Calculated properties

When Na2HgPb in Cmcm is calculated with r2SCAN+rVV10, the formation energy is -0.2 eV/atom.

When Ti2V2C3 in C2/m is calculated with r2SCAN+rVV10, the formation energy is -0.8 eV/atom.

When V2MoRu in Fm-3m is calculated with r2SCAN, the formation energy is -0.3 eV/atom.

We ran HSEsol on In7SbAs8S32 in I-4 and found that its formation energy is -0.2 eV/atom.